DFT results

gamma-Ti3O5 in C2/c, N substituting for O (site 1 of 3), 1 in 20 by SevenNet-l3i5 (machine-learned potential) -> substitution energy 2.30 eV